DFT results

rubidium telluride (Rb2Te5) (C2/m) | r2SCAN | mean distance d_avg of the 10 nearest atoms from the Rb site: 3.912 Å